cubic Zn4MoZr (space group F-43m, #216) | DFT (LDA) | volume: 14 Å³ per atom
ZrPtNi4 (space group F-43m), at 7.5 GPa | DFT (PBEsol) | volume: 12 Å³ per atom
monoclinic ZnRhMg (space group Pm, #6) | hybrid DFT (HSE06) | volume: 15 Å³ per atom
tetragonal AgTi2 (space group I4/mmm, #139), -1% [001] uniaxial strain | EAM (force field) | volume: 18 Å³ per atom
rhombohedral Mo3CrZrTi (space group R3m, #160) | hybrid DFT (HSE06) | volume: 16 Å³ per atom
Rb2MgSnSe4 (space group I-4) | DFT (LDA) | volume: 31 Å³ per atom
orthorhombic AuCuPd2Sc2 (space group Amm2, #38) | r²SCAN+SOC | volume: 17 Å³ per atom
orthorhombic VMo2Si6 (space group C222, #21) | PET-OMat-S (machine-learned potential) | volume: 13 Å³ per atom
tetragonal ordered Mg0.25Hg0.25Zn0.5Te (space group P-4m2, #115) | DFT (r2SCAN) | volume: 32 Å³ per atom
NaLi2VO4 (space group I-42m) | DFT (PBEsol) | volume: 11 Å³ per atom
TiV2N (space group P4/nmm) | hybrid DFT (HSE06) | volume: 11 Å³ per atom
In4Sb3P (space group Cm) | PET-MAD-S 1.6 (machine-learned potential) | volume: 32 Å³ per atom